Simulation summary

| Formula | Symmetry | Case | Functional | Remark | Result |
|---|---|---|---|---|---|
| rhombohedral Al1 As1 In1 P1 | R3m | at 2 gigapascals | DFT-PBEsol | - | theoretical smallest direct gap 1.314 eV |
| trigonal magnesium zinc sulfide MgZn2S3 | P31m | - | evGW@r2SCAN | - | theoretical band gap 4.5 eV |
| monoclinic Ag2 C1 O3 | P21/m | at 8 gigapascals | DFT-r2SCAN | - | bulk modulus 121 GPa |
| B8 AlP | - | at 8 gigapascals | DFT-HSE06 | - | volume 15 Å³/atom |
| ferroelectric LiNbO3 | - | biaxially strained by -2% in the (0001) plane | BLYP | - | energy relative to the unstrained cell 6.130 meV/atom; mean in-plane stress, positive in tension -4.361 GPa |
| tetragonal O2 Te1 Y2 | I4/mmm | at 10 gigapascals | DFT-r2SCAN | - | theoretical band gap 1.5 eV |
| tetragonal zirconium cobalt nickel silicide ZrCoNiSi2 | I-4m2 | +1% uniaxial deformation along [001] | AM05 | - | density of states within about 0.2 eV of the Fermi level 0.780 states/eV per atom; largest spin moment on one atom 0.000 μB; energy relative to the unstrained cell 0.728 meV/atom; uniaxial stress, positive in tension 1.898 GPa |
| orthorhombic cesium rubidium lithium antimonide CsRbLi4Sb2 | Pmm2 | - | mBJ | - | mean electron mass 0.34 m_e |
| trigonal beryllium strontium arsenide Be2SrAs2 | P-3m1 | - | DFT-HSE06 | - | lowest optical phonon at the zone centre (negative if imaginary) 79.25 cm⁻¹ |
| orthorhombic hafnium tantalum tungsten silicide HfTaW2Si2 | Fmm2 | - | DFT-r2SCAN | without LO-TO splitting | top optical phonon 457 cm-1 |
| TiB3N4 | Pm | - | DFT-HSE06 | - | energy of formation -1.0 eV/atom |
| cubic Hf3Rh intermetallic | Fm-3m | lattice parameters set to Nb3Rh values | PET-OMat-S (machine-learned potential) | - | lowest optical phonon at the zone centre (negative if imaginary) 138.3 cm⁻¹ |
| monoclinic cesium calcium cadmium selenide Cs2CaCd2Se4 | C2/m | biaxially strained by -3% in the (010) plane | DFT-r2SCAN | - | energy relative to the unstrained cell 8.907 meV/atom; mean in-plane stress, positive in tension -1.509 GPa |
| monoclinic Cd1 F1 I2 Tl1 | P21/m | lattice parameters set to TlCdFBr2 values | r2SCAN+rVV10 | - | lowest optical phonon at the zone centre (negative if imaginary) 37.20 cm⁻¹ |
| tetragonal TiGaAl2 intermetallic | I4/mmm | lattice parameters set to ZrGaAl2 values | optB88-vdW | - | density of states within about 0.2 eV of the Fermi level 0.444 states/eV per atom; mean Fermi velocity 4.899 10⁵ m/s |
| orthorhombic titanium hafnium boride TiHfB2 | Amm2 | - | PBEsol+DMFT | - | largest lasting moment of a d shell in the paramagnet 0.125 μB; largest instantaneous moment of a d shell 1.567 μB; mass enhancement of the quasiparticles 1.092 |
| orthorhombic AuAgIn3Sn intermetallic | Pmm2 | at 1.5 gigapascals | DFT-PBEsol | - | density of states within about 0.2 eV of the Fermi level 0.359 states/eV per atom |
| Hf2CCd | R3m | - | DFT-PBEsol | - | lowest optical phonon at the zone centre (negative if imaginary) 68.06 cm⁻¹; resistivity from phonons at 300 K (in the basal plane) 25.48 μΩ cm; resistivity from phonons at 300 K (along c) 108.6 μΩ cm; electron-phonon coupling constant λ 0.467; electrons' mean free path at 300 K 5.286 nm |
| orthorhombic P1 Se1 Ti1 | Immm | - | DFT-HSE06 | - | lowest optical phonon at the zone centre (negative if imaginary) 133.2 cm⁻¹ |
| orthorhombic Ge3 Si6 Sn1 | Imm2 | biaxially strained by -1.5% in the (100) plane | DFT-r2SCAN | doubtful: differences from other cells or methods may come from unequal k-meshes, smearings or other settings; without LO-TO splitting | top optical phonon 498 cm-1 |
| TiBiS2 | P-6m2 | +1.8% shear strain between [11-20] and [0001] | DFT-HSE06 | - | net moment 0.2 μB/atom |
| tetragonal Au1 P2 Si1 | P-4m2 | - | DFT-r2SCAN | - | density 6.125 g/cm³; mean distance to the nearest neighbour 2.306 Å; lattice constant a 3.627 Å; lattice constant c 5.916 Å; mean distance from the Au site to its 4 nearest neighbours 2.413 Å |
| rhombohedral silver titanium fluoride Ag3TiF7 | R3m | -2% uniaxial deformation along [11-20] | TASK | - | theoretical smallest direct gap 2.850 eV |
| orthorhombic Cu2 Ge1 S3 | Imm2 | - | DFT-PBEsol | - | volume 18 Å³/atom |
| HfSnO4 | Pmn21 | - | PET-OMAD-S (machine-learned potential) | without LO-TO splitting | top optical phonon 666 cm-1 |
| tetragonal magnesium zinc telluride MgZn4Te5 | I-4m2 | - | DFT-PBEsol | - | lowest optical phonon at the zone centre (negative if imaginary) 35.64 cm⁻¹; mean electronic relative permittivity 8.250; long-wavelength refractive index (mean over directions) 2.872 |
| Hf2TiRuN4 | P2/m | - | r2SCAN+SOC | - | volume 11 Å³/atom |
| Mg2Nb2Ti | I4/mmm | on the lattice of Mg2Hf2Ti | DFT-HSE06 | - | theoretical band gap 0.0 eV |
| monoclinic S3 Te1 Zr2 | Pm | - | r2SCAN+D3(BJ) | without LO-TO splitting | top optical phonon 318 cm-1 |
| triclinic S3 Se2 Te1 Zn6 | P1 | - | DFT-PBEsol | - | theoretical band gap 1.3 eV |
| hexagonal CuAg4In3 intermetallic | P-6m2 | - | DFT-r2SCAN | - | energy of formation 0.1 eV/atom |
| tetragonal Ga4 Sb2 Se1 Sn1 | I-42m | - | DFT-r2SCAN | - | energy of formation -0.2 eV/atom |